DFT results

Q: What does r2SCAN meta-GGA give for monoclinic V4S7 (P2_1/m) (element: S)?
A: The mean screening shift of S 2p3/2 is -0.14 eV.